Calculated properties

Crystal	System	Method	Remark	Segregation energy relative to the same defect in bulk Si (negative = favorable) [eV]
diffusion of the As interstitial or interstitialcy along the Σ5 (310)[001] symmetric tilt grain boundary in diamond-cubic Si	charge 0	DFT (PBEsol)	not checked against measurements	-1.31